fluorine-on-oxygen substitutional defect in amorphous indium-gallium-zinc oxide (In:Ga:Zn molar ratio of 4:1:1), O site originally coordinated by Zn (1.96 Å) and three In (2.09, 2.14 and 2.20 Å) by DFT-r2SCAN (remark: a learned potential made the glass; not checked against measurements; one site in one model) -> Fermi level, counted upwards from the conduction band minimum, at which the ion takes two electrons and parts into a neutral O vacancy and a distant ion (charge +1) 1.01 eV
F_O in a-InGaZnO4, O site, d(O–Ga) = 1.86, 1.90 Å, d(O–Zn) = 2.06 Å and d(O–In) = 2.29 Å in the defect-free cell by DD-PBE0 (remark: a learned potential made the glass; not checked against measurements; one site in one model) -> Fermi level, counted upwards from the conduction band minimum, at which the ion takes two electrons and parts into a neutral O vacancy and a distant ion (charge +1) 0.12 eV
fluorine-on-oxygen substitutional defect in amorphous indium-gallium-zinc oxide (In:Ga:Zn molar ratio of 5:1:6), O site, original bond lengths Zn–O 1.99 Å, In–O 2.05 Å, Zn–O 2.12 Å, In–O 2.31 Å by HISS (remark: a learned potential made the glass; not checked against measurements; one site in one model) -> Fermi level, counted upwards from the conduction band minimum, at which the ion takes two electrons and parts into a neutral O vacancy and a distant ion (charge +1) 0.39 eV
F_O defect in a-In-Ga-O (In/Ga = 1/5), O site, first coordination shell in the undefected structure: 3 Ga at 1.87, 1.91, 1.92 Å by DFT-HSE06 (remark: a learned potential made the glass; not checked against measurements; one site in one model; includes a lasting rearrangement of the glass) -> Fermi level, counted upwards from the conduction band minimum, at which the ion takes two electrons and parts into a neutral O vacancy and a distant ion (charge +1) 0.28 eV